Relaxed structures from a DFT study of W on Ge's site at the 90° Shockley partial in Ge (Fd-3m)

They can include metastable forms and reference structures, such as a clean host or a free molecule. Learned potentials proposed many of the starting structures, and made any amorphous part.

The defect in the dipole's cell (Ge575W, charge -1, net moment 1 μB), relaxed in r2SCAN:
576
Lattice="19.6782 -19.7375 0.0104 21.9969 19.7375 -0.0297 0 0 16.0607" pbc="T T T"
Ge 20.505 -16.855 0.018
Ge 22.786 -16.019 0.015
Ge 15.733 -13.569 0.021
Ge 22.695 -13.56 0.011
Ge 18.05 -12.74 0.016
Ge 24.973 -12.693 0.008
Ge 11 -10.298 0.018
Ge 18.02 -10.272 0.012
Ge 24.947 -10.251 0.004
Ge 20.341 -9.451 0.009
Ge 20.374 -6.989 0.009
Ge 27.27 -6.992 -0.005
Ge 15.73 -6.162 0.003
Ge 22.698 -6.164 0.004
Ge 29.577 -6.189 0.016
Ge 8.611 -6.144 0.01
Ge 8.527 -3.667 -0.002
Ge 15.833 -3.692 0.003
Ge 22.803 -3.702 0.004
Ge 29.615 -3.743 0.024
Ge 3.828 -2.877 0.02
Ge 18.205 -2.88 0.002
Ge 25.134 -2.878 -0.006
Ge 18.521 -0.427 0.009
Ge 1.129 0.414 0.031
Ge 20.855 0.417 -0.011
Ge 35.535 2.847 0.034
Ge 7.674 2.918 -0.004
Ge 21.151 2.87 0
Ge 14.358 3.02 0.017
Ge 23.499 3.701 -0.002
Ge 37.849 3.701 -0.014
Ge 16.66 3.766 0.003
Ge 30.654 6.075 0.014
Ge 16.721 6.202 0.006
Ge 23.611 6.163 -0.002
Ge 33.002 6.936 0.008
Ge 19.027 7.007 -0.002
Ge 25.954 6.971 0.001
Ge 25.984 9.441 -0.003
Ge 12.159 9.459 -0.014
Ge 19.047 9.455 0
Ge 14.458 10.258 0.022
Ge 21.351 10.281 -0.008
Ge 28.318 10.257 0.01
Ge 21.315 12.738 -0.011
Ge 28.289 12.736 -0.005
Ge 16.72 13.511 -0.018
Ge 23.62 13.563 -0.012
Ge 23.523 16.023 -0.014
Ge 18.902 16.824 -0.018
Ge 3.494 -0.413 0.082
Ge 7.95 0.45 0.072
Ge 30.612 3.566 0.073
Ge 14.433 12.69 0.056
Ge 31.925 -2.974 0.15
Ge 13.924 0.642 0.275
Ge 32.479 -0.629 0.679
Ge 11.604 0.649 1.305
Ge 34.807 -0.608 1.703
Ge 11.043 3.002 1.842
Ge 12.197 -6.084 1.944
Ge 12.233 -3.579 1.875
Ge 24.338 0.406 1.937
Ge 8.716 7.069 1.938
Ge 17.044 -16.855 2.03
Ge 19.337 -16.018 2.027
Ge 19.232 -13.56 2.021
Ge 26.125 -13.526 2
Ge 14.497 -12.8 2.024
Ge 21.534 -12.734 2.016
Ge 14.504 -10.303 2.015
Ge 21.501 -10.276 2.013
Ge 28.378 -10.246 1.982
Ge 16.839 -9.464 2.022
Ge 30.691 -9.49 2.002
Ge 9.839 -9.435 2.03
Ge 23.804 -9.441 2.013
Ge 30.685 -7.071 2.008
Ge 16.875 -6.984 2.023
Ge 23.831 -6.99 2.011
Ge 9.842 -6.927 2.014
Ge 19.22 -6.17 2.018
Ge 26.14 -6.173 2.003
Ge 5.033 -3.689 2.034
Ge 19.327 -3.702 2.021
Ge 26.229 -3.723 2.004
Ge 35.222 -3 2.003
Ge 21.675 -2.875 2.009
Ge 28.538 -2.923 2.04
Ge 7.355 -2.826 2.044
Ge 14.678 -2.817 1.988
Ge 28.785 -0.47 1.959
Ge 21.966 -0.42 1.99
Ge 17.491 0.423 2.039
Ge 39.368 0.418 1.98
Ge 4.266 2.887 2.016
Ge 17.719 2.881 2.015
Ge 24.657 2.859 1.993
W 34.159 3.484 1.995
Ge 27.051 3.642 1.986
Ge 20.04 3.705 2.01
Ge 6.51 3.769 1.981
Ge 13.272 3.899 1.998
Ge 34.172 5.977 1.983
Ge 27.134 6.125 1.996
Ge 20.146 6.163 2.006
Ge 13.299 6.304 2.011
Ge 29.499 6.915 2.037
Ge 15.609 7.036 2.014
Ge 22.467 6.993 2.004
Ge 29.509 9.421 2.014
Ge 15.611 9.463 2.025
Ge 22.5 9.456 2.003
Ge 17.904 10.282 2.007
Ge 24.823 10.278 2.002
Ge 17.863 12.725 2.004
Ge 24.795 12.745 2
Ge 20.152 13.552 1.999
Ge 27.116 13.579 2.003
Ge 20.054 16.001 1.991
Ge 22.331 16.846 1.991
Ge 22.015 19.308 2.001
Ge 32.972 -6.272 2.101
Ge 15.177 -0.386 2.085
Ge 4.669 0.435 2.089
Ge 31.752 2.711 2.131
Ge 32.959 -3.849 2.159
Ge 7.083 -0.355 2.197
Ge 31.058 0.34 2.409
Ge 11.741 -0.357 3.609
Ge 35.768 0.378 3.81
Ge 11.129 -2.766 3.91
Ge 38.177 -0.438 3.933
Ge 27.656 0.381 3.938
Ge 9.887 3.856 3.863
Ge 9.873 6.279 3.922
Ge 20.516 -16.851 4.033
Ge 22.793 -16.01 4.033
Ge 15.728 -13.593 4.021
Ge 22.691 -13.559 4.025
Ge 18.044 -12.755 4.026
Ge 24.978 -12.728 4.018
Ge 11 -10.296 4.038
Ge 18.021 -10.287 4.022
Ge 24.939 -10.284 4.016
Ge 20.342 -9.461 4.021
Ge 27.231 -9.465 3.998
Ge 13.331 -9.43 4.01
Ge 20.376 -6.999 4.019
Ge 27.234 -7.038 4.009
Ge 13.35 -6.926 3.987
Ge 29.544 -6.305 4.012
Ge 22.695 -6.167 4.017
Ge 8.681 -6.055 4.032
Ge 15.712 -6.131 4.028
Ge 29.569 -3.9 4.026
Ge 36.335 -3.765 4.035
Ge 22.8 -3.71 4.013
Ge 15.788 -3.649 4.035
Ge 8.668 -3.534 4.024
Ge 3.799 -2.887 4.031
Ge 18.183 -2.864 4.03
Ge 25.121 -2.885 4.008
Ge 3.475 -0.423 4.037
Ge 25.345 -0.428 3.986
Ge 1.148 0.423 4.01
Ge 20.873 0.416 4.033
Ge 28.156 2.815 4.037
Ge 14.294 2.908 3.982
Ge 21.165 2.871 4.014
Ge 35.475 2.851 3.969
Ge 7.622 3.017 4.016
Ge 16.606 3.712 4.018
Ge 23.514 3.698 4.002
Ge 37.82 3.671 4.019
Ge 16.698 6.166 4.02
Ge 23.623 6.166 4.006
Ge 33.014 6.938 3.985
Ge 19.008 6.984 4.012
Ge 25.969 6.977 4
Ge 12.16 7.074 4.015
Ge 19.036 9.436 4.01
Ge 12.153 9.493 4.021
Ge 26.003 9.458 4.004
Ge 14.466 10.248 4.04
Ge 21.34 10.269 4.011
Ge 28.343 10.292 4.012
Ge 21.305 12.726 4.008
Ge 28.337 12.79 4.005
Ge 16.719 13.53 4.021
Ge 23.608 13.553 4.005
Ge 23.502 16.01 3.999
Ge 18.906 16.847 3.997
Ge 18.5 -0.41 4.086
Ge 14.035 0.446 4.064
Ge 30.6 3.564 4.132
Ge 30.659 6.075 4.075
Ge 14.45 12.67 4.073
Ge 31.799 -3.002 4.182
Ge 8.05 0.628 4.301
Ge 31.23 -0.649 4.712
Ge 10.36 0.641 5.343
Ge 28.913 -0.645 5.747
Ge 34.89 -0.44 5.93
Ge 39.357 0.41 5.939
Ge 10.922 2.982 5.871
Ge 17.044 -16.864 6.045
Ge 19.338 -16.028 6.047
Ge 19.226 -13.568 6.037
Ge 26.123 -13.51 6.04
Ge 14.55 -12.745 6.025
Ge 21.529 -12.743 6.035
Ge 14.525 -10.266 6.014
Ge 21.492 -10.285 6.032
Ge 28.386 -10.257 6.001
Ge 23.795 -9.458 6.023
Ge 30.685 -9.458 6.037
Ge 9.835 -9.436 6.041
Ge 16.858 -9.449 6.026
Ge 16.89 -6.98 6.023
Ge 23.816 -7.01 6.025
Ge 30.681 -7.037 6.044
Ge 9.84 -6.933 6.039
Ge 19.231 -6.168 6.025
Ge 26.121 -6.205 6.018
Ge 12.191 -6.092 6.011
Ge 26.18 -3.769 6.02
Ge 5.015 -3.711 6.028
Ge 19.341 -3.706 6.024
Ge 12.22 -3.589 5.986
Ge 28.482 -3.023 6.007
Ge 21.688 -2.875 6.023
Ge 35.171 -2.911 6.021
Ge 7.316 -2.822 6.021
Ge 21.983 -0.422 6.035
Ge 24.316 0.421 6.015
Ge 4.272 2.9 6.03
Ge 17.704 2.874 6.028
Ge 24.631 2.874 6.023
Ge 13.232 3.744 5.998
Ge 20.036 3.698 6.019
Ge 27.002 3.685 6.021
Ge 34.312 3.691 6.03
Ge 6.521 3.793 6.044
Ge 13.267 6.19 6.006
Ge 20.143 6.16 6.019
Ge 27.113 6.155 6.02
Ge 34.219 6.161 6.012
Ge 8.732 7.048 5.957
Ge 15.574 6.991 6.028
Ge 22.468 6.982 6.015
Ge 29.471 6.955 6.044
Ge 15.594 9.431 6.044
Ge 22.499 9.445 6.015
Ge 29.499 9.447 6.028
Ge 17.895 10.25 6.018
Ge 24.822 10.264 6.013
Ge 17.868 12.692 6.013
Ge 24.789 12.732 6.009
Ge 20.148 13.555 6.014
Ge 27.107 13.56 6.011
Ge 20.058 16.012 6.008
Ge 22.339 16.851 6.008
Ge 22.041 19.319 5.984
Ge 32.98 -6.263 6.086
Ge 32.956 -3.841 6.14
Ge 14.632 -2.815 6.069
Ge 6.803 -0.384 6.13
Ge 4.5 0.432 6.069
Ge 17.32 0.429 6.096
Ge 31.989 2.813 6.127
Ge 14.894 -0.347 6.203
Ge 32.612 0.399 6.419
Ge 10.229 -0.39 7.621
Ge 27.946 0.344 7.849
Ge 10.851 -2.802 7.917
Ge 36.036 0.388 7.91
Ge 9.891 3.843 7.912
Ge 22.794 -16.016 8.05
Ge 15.732 -13.565 8.041
Ge 22.697 -13.559 8.042
Ge 18.052 -12.739 8.045
Ge 24.975 -12.692 8.039
Ge 18.02 -10.271 8.041
Ge 24.948 -10.25 8.035
Ge 13.343 -9.457 8.025
Ge 20.342 -9.451 8.039
Ge 27.25 -9.431 8.009
Ge 13.376 -6.968 8.002
Ge 20.374 -6.988 8.039
Ge 27.27 -6.992 8.025
Ge 15.73 -6.161 8.033
Ge 22.698 -6.163 8.034
Ge 29.577 -6.189 8.047
Ge 8.61 -6.14 8.043
Ge 36.32 -3.792 8.005
Ge 8.527 -3.665 8.03
Ge 15.833 -3.691 8.034
Ge 22.805 -3.702 8.035
Ge 18.205 -2.88 8.033
Ge 25.136 -2.877 8.025
Ge 18.52 -0.427 8.04
Ge 25.52 -0.432 7.958
Ge 38.34 -0.433 7.979
Ge 20.854 0.417 8.02
Ge 28.209 2.814 7.985
Ge 35.524 2.827 8.033
Ge 7.675 2.918 8.026
Ge 21.15 2.87 8.032
Ge 14.357 3.02 8.047
Ge 23.496 3.701 8.03
Ge 37.832 3.706 8.026
Ge 16.66 3.766 8.033
Ge 30.649 6.088 8.042
Ge 16.721 6.202 8.036
Ge 23.61 6.163 8.028
Ge 9.866 6.264 7.966
Ge 32.996 6.94 8.019
Ge 12.164 7.039 8.009
Ge 19.026 7.007 8.027
Ge 25.953 6.972 8.03
Ge 25.983 9.442 8.027
Ge 12.159 9.459 8.016
Ge 19.047 9.455 8.029
Ge 21.351 10.281 8.022
Ge 28.317 10.258 8.038
Ge 21.315 12.738 8.02
Ge 28.289 12.737 8.025
Ge 16.72 13.511 8.012
Ge 23.62 13.564 8.019
Ge 23.522 16.024 8.017
Ge 18.893 16.836 8.012
Ge 20.516 -16.854 8.054
Ge 11.004 -10.293 8.05
Ge 29.612 -3.744 8.054
Ge 3.829 -2.877 8.052
Ge 3.496 -0.413 8.114
Ge 1.132 0.415 8.063
Ge 7.95 0.45 8.103
Ge 30.623 3.584 8.063
Ge 14.458 10.257 8.052
Ge 14.433 12.69 8.086
Ge 31.922 -2.98 8.18
Ge 13.924 0.642 8.305
Ge 32.483 -0.635 8.7
Ge 11.604 0.649 9.336
Ge 34.794 -0.625 9.743
Ge 12.233 -3.579 9.906
Ge 11.043 3.002 9.872
Ge 26.126 -13.525 10.031
Ge 21.536 -12.732 10.047
Ge 14.499 -10.302 10.043
Ge 21.502 -10.275 10.043
Ge 28.378 -10.246 10.013
Ge 30.691 -9.492 10.032
Ge 23.806 -9.439 10.044
Ge 30.684 -7.073 10.039
Ge 23.834 -6.987 10.041
Ge 9.842 -6.925 10.045
Ge 19.219 -6.171 10.048
Ge 26.144 -6.168 10.034
Ge 12.197 -6.084 9.975
Ge 26.238 -3.714 10.035
Ge 35.221 -3.015 10.034
Ge 21.675 -2.875 10.04
Ge 14.677 -2.817 10.018
Ge 21.967 -0.42 10.02
Ge 28.808 -0.447 9.989
Ge 24.339 0.406 9.967
Ge 39.364 0.418 10.014
Ge 4.273 2.887 10.048
Ge 17.716 2.881 10.045
Ge 24.657 2.86 10.023
Ge 34.172 3.531 10.03
Ge 27.052 3.644 10.018
Ge 20.037 3.706 10.04
Ge 6.515 3.77 10.013
Ge 13.272 3.899 10.028
Ge 27.129 6.126 10.026
Ge 34.156 6.054 10.024
Ge 20.145 6.163 10.036
Ge 13.299 6.304 10.041
Ge 15.609 7.036 10.044
Ge 22.466 6.993 10.034
Ge 8.717 7.069 9.969
Ge 29.507 9.425 10.045
Ge 22.5 9.455 10.033
Ge 17.904 10.281 10.037
Ge 24.822 10.278 10.032
Ge 17.864 12.725 10.033
Ge 24.795 12.746 10.03
Ge 20.152 13.556 10.028
Ge 27.116 13.579 10.033
Ge 20.049 16.006 10.019
Ge 22.328 16.847 10.021
Ge 22.015 19.31 10.031
Ge 17.043 -16.855 10.056
Ge 19.34 -16.016 10.057
Ge 19.234 -13.558 10.051
Ge 14.504 -12.8 10.051
Ge 16.838 -9.466 10.051
Ge 9.838 -9.434 10.059
Ge 16.874 -6.986 10.053
Ge 32.971 -6.275 10.131
Ge 5.034 -3.689 10.064
Ge 19.326 -3.703 10.052
Ge 28.55 -2.909 10.071
Ge 7.355 -2.824 10.075
Ge 15.177 -0.386 10.116
Ge 4.673 0.435 10.12
Ge 17.49 0.424 10.069
Ge 31.708 2.766 10.144
Ge 29.493 6.919 10.068
Ge 15.611 9.463 10.055
Ge 32.954 -3.851 10.19
Ge 7.086 -0.354 10.228
Ge 31.103 0.355 10.443
Ge 11.741 -0.357 11.639
Ge 11.129 -2.766 11.941
Ge 35.754 0.351 11.852
Ge 9.89 3.856 11.894
Ge 24.978 -12.727 12.048
Ge 24.94 -10.283 12.046
Ge 27.232 -9.464 12.029
Ge 13.334 -9.433 12.043
Ge 20.376 -7 12.05
Ge 27.235 -7.037 12.04
Ge 13.349 -6.927 12.017
Ge 29.545 -6.304 12.043
Ge 22.696 -6.167 12.047
Ge 22.802 -3.709 12.043
Ge 25.124 -2.884 12.038
Ge 25.351 -0.427 12.014
Ge 38.172 -0.438 11.965
Ge 1.15 0.423 12.039
Ge 27.665 0.383 11.968
Ge 35.479 2.821 12.012
Ge 14.293 2.908 12.012
Ge 21.162 2.871 12.043
Ge 7.625 3.017 12.048
Ge 16.605 3.712 12.049
Ge 23.51 3.698 12.03
Ge 37.807 3.679 12.026
Ge 23.622 6.166 12.035
Ge 9.874 6.279 11.953
Ge 32.999 6.922 12.048
Ge 19.008 6.984 12.042
Ge 25.968 6.978 12.032
Ge 12.161 7.074 12.045
Ge 19.036 9.436 12.04
Ge 26.002 9.458 12.034
Ge 21.34 10.268 12.04
Ge 28.342 10.292 12.045
Ge 21.306 12.725 12.036
Ge 28.337 12.79 12.035
Ge 23.608 13.552 12.035
Ge 23.502 16.01 12.028
Ge 18.9 16.847 12.027
Ge 20.52 -16.851 12.06
Ge 22.796 -16.009 12.061
Ge 15.722 -13.587 12.058
Ge 22.692 -13.559 12.055
Ge 18.044 -12.754 12.056
Ge 11.004 -10.305 12.06
Ge 18.019 -10.287 12.054
Ge 20.341 -9.462 12.051
Ge 8.681 -6.054 12.062
Ge 15.712 -6.133 12.058
Ge 29.572 -3.898 12.056
Ge 36.333 -3.773 12.068
Ge 15.787 -3.65 12.065
Ge 8.668 -3.533 12.055
Ge 3.799 -2.888 12.061
Ge 18.182 -2.864 12.06
Ge 3.476 -0.424 12.066
Ge 18.499 -0.411 12.116
Ge 14.034 0.446 12.094
Ge 20.871 0.415 12.063
Ge 28.164 2.815 12.065
Ge 30.644 6.079 12.111
Ge 16.698 6.166 12.05
Ge 12.153 9.492 12.052
Ge 14.466 10.247 12.071
Ge 14.449 12.669 12.105
Ge 16.719 13.524 12.051
Ge 31.8 -2.999 12.213
Ge 30.613 3.574 12.186
Ge 8.052 0.629 12.332
Ge 31.239 -0.645 12.751
Ge 10.361 0.641 13.374
Ge 28.916 -0.643 13.781
Ge 10.924 2.982 13.902
Ge 14.524 -10.269 14.049
Ge 28.385 -10.258 14.031
Ge 26.121 -6.204 14.048
Ge 12.191 -6.094 14.042
Ge 12.22 -3.59 14.016
Ge 28.485 -3.021 14.038
Ge 34.891 -0.456 13.977
Ge 24.316 0.421 14.042
Ge 39.354 0.403 13.971
Ge 24.629 2.874 14.048
Ge 13.233 3.744 14.029
Ge 20.036 3.698 14.049
Ge 26.999 3.683 14.047
Ge 13.267 6.189 14.037
Ge 20.143 6.159 14.049
Ge 8.732 7.047 13.987
Ge 22.468 6.982 14.045
Ge 22.499 9.445 14.045
Ge 17.895 10.249 14.049
Ge 24.822 10.264 14.044
Ge 17.868 12.691 14.045
Ge 24.789 12.731 14.039
Ge 20.149 13.553 14.041
Ge 27.107 13.56 14.042
Ge 20.06 16.008 14.036
Ge 22.34 16.85 14.037
Ge 22.041 19.316 14.01
Ge 17.034 -16.869 14.06
Ge 19.33 -16.029 14.064
Ge 19.223 -13.569 14.067
Ge 26.123 -13.51 14.07
Ge 14.547 -12.748 14.066
Ge 21.528 -12.743 14.064
Ge 21.491 -10.286 14.062
Ge 16.856 -9.45 14.059
Ge 23.795 -9.458 14.053
Ge 30.684 -9.46 14.067
Ge 9.837 -9.443 14.069
Ge 16.889 -6.981 14.054
Ge 23.816 -7.01 14.056
Ge 30.679 -7.039 14.075
Ge 9.841 -6.938 14.065
Ge 32.978 -6.265 14.118
Ge 19.231 -6.169 14.056
Ge 26.182 -3.768 14.051
Ge 5.015 -3.711 14.058
Ge 19.341 -3.707 14.054
Ge 21.688 -2.875 14.052
Ge 35.17 -2.922 14.052
Ge 7.316 -2.822 14.051
Ge 14.632 -2.816 14.099
Ge 21.983 -0.422 14.063
Ge 4.5 0.432 14.098
Ge 17.319 0.429 14.126
Ge 4.272 2.9 14.059
Ge 17.704 2.873 14.059
Ge 34.317 3.668 14.065
Ge 6.521 3.793 14.074
Ge 34.221 6.142 14.054
Ge 27.112 6.153 14.051
Ge 15.574 6.991 14.059
Ge 29.469 6.955 14.088
Ge 15.594 9.431 14.075
Ge 29.498 9.445 14.06
Ge 32.954 -3.845 14.172
Ge 6.803 -0.384 14.159
Ge 14.893 -0.347 14.234
Ge 31.986 2.814 14.18
Ge 32.614 0.398 14.463
Ge 10.228 -0.39 15.652
Ge 10.851 -2.803 15.947
Ge 27.937 0.343 15.883
Ge 36.059 0.401 15.925
Ge 9.89 3.843 15.943
Ge 27.249 -9.432 16.039
Ge 13.376 -6.972 16.033
Ge 36.323 -3.792 16.039
Ge 38.345 -0.45 16.011
Ge 25.516 -0.433 15.986
Ge 28.2 2.812 16.007
Ge 9.866 6.264 15.997
Ge 12.164 7.039 16.039
Ge 13.34 -9.461 16.06
